We ran r2SCAN on antiperovskite Co3SnC (Pm-3m) and found that its density of states within about 0.2 eV of the Fermi level is 0.382 states/eV per atom, its spin polarisation near the Fermi level is -39.06 % and its largest spin moment on one atom is 1.014 μB.
We ran PBE on FeBiO3 (R3c) (nonmagnetic calculation) and found that its density of states within about 0.2 eV of the Fermi level is 1.006 states/eV per atom.
When L10 NiFe is calculated with vdW-DF-cx, the density of states within about 0.2 eV of the Fermi level is 0.630 states/eV per atom, the mean Fermi velocity is 4.587 10⁵ m/s, the spin polarisation near the Fermi level is -30.51 %, the largest spin moment on one atom is 2.554 μB and the energy relative to the CsCl type structure is -155.6 meV/atom. Experiment gives Fe0.5Ni0.5 (alloy, Fm-3m) an ordered moment of 2.54 μB (single crystal, for Fe, 300 K, disordered, neutron scattering).
We ran PBEsol on CrYGe3 (P63/mmc) (ferromagnetic (0001) planes stacked antiferromagnetically) and found that its density of states within about 0.2 eV of the Fermi level is 0.649 states/eV per atom, its largest spin moment on one atom is 1.225 μB and its energy relative to the ferromagnetic start is 103.6 meV per Cr atom.
When a two-dimensional crystal of PtTiSTe3 (both in-plane lattice constants changed by -1.5%) is calculated with PBEsol, the density of states within about 0.2 eV of the Fermi level is 0.296 states/eV per atom, the energy relative to the unstrained cell is 4.230 meV/atom and the mean in-plane stress, positive in tension is -1.073 N/m.
When EuSiCO (P3m1) is calculated with r2SCAN, the density of states within about 0.2 eV of the Fermi level is 0.832 states/eV per atom, the mean Fermi velocity is 1.762 10⁵ m/s, the spin polarisation near the Fermi level is 65.58 % and the largest spin moment on one atom is 6.133 μB.
We ran LDA on ordered Sn0.5Ge0.5 (P63/mmc) and found that its density of states within about 0.2 eV of the Fermi level is 0.515 states/eV per atom and its mean Fermi velocity is 9.786 10⁵ m/s.
We ran LAK on δ-TaN (Fm-3m) (remark: doubtful) and found that its density of states within about 0.2 eV of the Fermi level is 0.371 states/eV per atom.
We ran rev-vdW-DF2 on WAg (Pm-3m) (at 8 GPa) and found that its density of states within about 0.2 eV of the Fermi level is 1.209 states/eV per atom and its mean Fermi velocity is 3.954 10⁵ m/s.
When BiAs3Se2Te4 (Imm2) is calculated with r2SCAN, the density of states within about 0.2 eV of the Fermi level is 0.482 states/eV per atom.
We ran PBE+D3 on NaSb (P63/mmc) (started as NiAs type) and found that its density of states within about 0.2 eV of the Fermi level is 0.511 states/eV per atom.
When CoWSi2 (P4/mmm) is calculated with optB86b-vdW, the density of states within about 0.2 eV of the Fermi level is 0.635 states/eV per atom and the mean Fermi velocity is 4.538 10⁵ m/s.
When CsCl-type RuSi (Pm-3m) (at 3 GPa) is calculated with PW91 (remark: doubtful), the density of states within about 0.2 eV of the Fermi level is 0.115 states/eV per atom.
We ran PBEsol on ordered NiSi0.25Ge0.75 (Pm) ((001)-plane biaxial strain: -1%) and found that its density of states within about 0.2 eV of the Fermi level is 0.307 states/eV per atom, its energy relative to the unstrained cell is 2.085 meV/atom and its mean in-plane stress, positive in tension is -2.619 GPa.
When MoTiNbN3 (Amm2) ((001)-plane biaxial strain: +0.8%) is calculated with LDA, the density of states within about 0.2 eV of the Fermi level is 0.119 states/eV per atom, the energy relative to the unstrained cell is 2.997 meV/atom and the mean in-plane stress, positive in tension is 6.387 GPa.
When Co3Ir3MoTa (Pm) is calculated with PBE, the density of states within about 0.2 eV of the Fermi level is 0.713 states/eV per atom, the spin polarisation near the Fermi level is 13.25 % and the largest spin moment on one atom is 0.605 μB.
We ran PBE on hcp Nb (P63/mmc) and found that its density of states within about 0.2 eV of the Fermi level is 1.408 states/eV per atom.
When NiVSi (F-43m) is calculated with r2SCAN, the density of states within about 0.2 eV of the Fermi level is 1.101 states/eV per atom, the mean Fermi velocity is 1.537 10⁵ m/s, the spin polarisation near the Fermi level is 95.30 % and the largest spin moment on one atom is 0.943 μB.
We ran PBE on GaP (P-6m2) and found that its density of states within about 0.2 eV of the Fermi level is 0.419 states/eV per atom, its mean Fermi velocity is 10.21 10⁵ m/s and its energy relative to the zinc blende structure is 539.2 meV/atom.
We ran rev-vdW-DF2 on a sheet of WAsBr (-0.5% biaxial strain in its plane) (remark: doubtful) and found that its density of states within about 0.2 eV of the Fermi level is 0.265 states/eV per atom.
When CdTiSb2 (P3m1) (on the lattice of CdZrSb2) is calculated with PBE (remark: doubtful), the density of states within about 0.2 eV of the Fermi level is 0.481 states/eV per atom.
When AlInAs2 (P-3m1) is calculated with r2SCAN, the density of states within about 0.2 eV of the Fermi level is 0.443 states/eV per atom.
We ran r2SCAN on ordered Si1.5Sn0.5C (P3m1) (+2.4% equibiaxial strain in (0001), other strain components zero) (remark: doubtful) and found that its density of states within about 0.2 eV of the Fermi level is 0.033 states/eV per atom.
We ran PBEsol on rock-salt ScN (Fm-3m) and found that its density of states within about 0.2 eV of the Fermi level is 0.031 states/eV per atom, its shear modulus (Hill average) is 166.3 GPa, its Young's modulus (Hill average) is 396.3 GPa, its elastic constant C11 is 429.3 GPa, its elastic constant C12 is 106.4 GPa and its elastic constant C44 is 169.7 GPa.